Computed values

tetragonal Ca3Zn2Ga [P4/mmm], +0.5% biaxial strain parallel to (100); HSE06 (remark: without LO-TO splitting); highest zone-center phonon: 181 cm-1
orthorhombic NbPt2 [Immm], strained +4.5% in shear between [100] and [001]; HISS (remark: without LO-TO splitting); highest zone-center phonon: 208 cm-1
half-Heusler TiPtGe [F-43m], -1.5% biaxial strain in the (110) plane; PBEsol (remark: without LO-TO splitting); highest zone-center phonon: 259 cm-1
cubic Ti5Rh3 [Im-3m]; PBEsol (remark: without LO-TO splitting); highest zone-center phonon: 285 cm-1